Computed values

When a rhodium metal(111) slab (slab thickness = 11.1 Å) is calculated with PBEsol, the density of states N(E) averaged over approximately EF ± 0.2 eV is 1.635 states/eV per atom.
We ran LDA on an orthorhombic CoNi2Si6(100) slab (Immm) (slab thickness = 5.7 Å) and found that its density of states N(E) averaged over approximately EF ± 0.2 eV is 0.575 states/eV per atom.
When a (11-20)-oriented film of tantalum diboride (thickness ≈ 9 Å) is calculated with PW91, the density of states N(E) averaged over approximately EF ± 0.2 eV is 0.281 states/eV per atom.
When orthorhombic MoSi6Ti2 (C222) is calculated with LDA, the density of states N(E) averaged over approximately EF ± 0.2 eV is 0.295 states/eV per atom.
We ran PBEsol on a cubic FeMnPdSi(110) slab (F-43m) (slab thickness = 8.2 Å) and found that its density of states N(E) averaged over approximately EF ± 0.2 eV is 0.722 states/eV per atom, its spin polarization around the Fermi energy is 13.52 % and its largest atomic spin magnetic moment is 3.542 μB.
We ran PBEsol on the (010) surface of TiSi (Cmmm) (4.2 Å film) and found that its density of states N(E) averaged over approximately EF ± 0.2 eV is 0.540 states/eV per atom.
We ran PBEsol on a tetragonal cupric oxide(101) slab (P42/mmc) (slab thickness = 5.1 Å) (remark: doubtful: the k-mesh, or the interpolation on it, may be too coarse) and found that its density of states N(E) averaged over approximately EF ± 0.2 eV is 0.731 states/eV per atom.
When a C40 tantalum disilicide(0001) slab (slab thickness = 13.2 Å) is calculated with r2SCAN+SOC, the density of states N(E) averaged over approximately EF ± 0.2 eV is 0.605 states/eV per atom.
We ran r²SCAN on a tetragonal Al4CuPt(100) slab (I422) (slab thickness = 6.1 Å) and found that its density of states N(E) averaged over approximately EF ± 0.2 eV is 0.405 states/eV per atom.
We ran PBE on the (110) surface of TiCrN2 (P4/mmm) (6.2 Å film) and found that its density of states N(E) averaged over approximately EF ± 0.2 eV is 0.320 states/eV per atom, its spin polarization around the Fermi energy is 23.65 % and its largest atomic spin magnetic moment is 3.083 μB.
We ran WC on trigonal NiPt2 (P-3m1) and found that its density of states N(E) averaged over approximately EF ± 0.2 eV is 1.557 states/eV per atom, its average Fermi velocity is 3.374 10⁵ m/s, its spin polarization around the Fermi energy is -47.05 % and its largest atomic spin magnetic moment is 0.826 μB.
We ran LDA on the (001) surface of Ta2NbC3 (Immm) (18.9 Å film) and found that its density of states N(E) averaged over approximately EF ± 0.2 eV is 0.375 states/eV per atom.